## Nb4WC5 [I4/m]
r2SCAN results
ΔEf: -0.46 eV atom⁻¹

## Ca16La7BeSb8O48 [P1]
r2SCANh results
ΔEf: -2.79 eV atom⁻¹